Computed values

## tetragonal Sn₄GeTe₅ (#79), +1.12% [100]/[001] shear strain
r2SCAN results
remark: doubtful: the cells may differ in a second way, such as a distortion that only some of them made, so their differences needn't come from the stated change; without LO-TO splitting
highest zone-center phonon: 136 cm-1

## orthorhombic In₄GaAsBi₄ (#44)
r2SCAN+D3(BJ) results
calculated band gap: 0.00 eV

## hexagonal intermetallic ScCu₂Al₃ (#191)
LDA results
volume: 15.0 Å³/atom

## Li2Zn (Cmcm)
SevenNet-0 (machine-learned potential) results
formation energy: -0.15 eV/atom

## orthorhombic Au₃VS₂Te₂ (#35)
r2SCAN results
density: 7.298 g/cm³
mean distance to the nearest neighbour: 2.427 Å
lattice constant a: 8.241 Å
lattice constant b: 8.847 Å
lattice constant c: 5.999 Å
mean distance from the Au site to its 6 nearest neighbours: 2.723 Å

## trigonal HfN₂O₆F₂ (#164)
SevenNet-l3i5+D3(BJ) (machine-learned potential) results
remark: doubtful: it relaxed to a cell whose proportions differ from the given one's by over 8%
formation energy: -1.09 eV/atom

## tetragonal BaSrCuO₂Se (#139)
r2SCAN results
remark: without LO-TO splitting
highest zone-center phonon: 475 cm-1

## La4S2TeSeH4 (C2/m), +1.5% biaxial strain in the (010) plane, other dimensions held
DSH+SOC results
calculated smallest direct gap: 2.972 eV

## Mg2ZnO3 (Cc)
HSE06 results
calculated smallest direct gap: 4.160 eV

## rhombohedral sodium indium bismuth iodide (NaIn₂BiI₆) (#146)
AM05 results
remark: without LO-TO splitting
highest zone-center phonon: 132 cm-1

## Be4Zn4S7Se (P3m1)
PBEsol results
static dielectric constant: 8.2

## Ba2CuAgO8 (P1)
LC-ωPBE results
bulk modulus: 59 GPa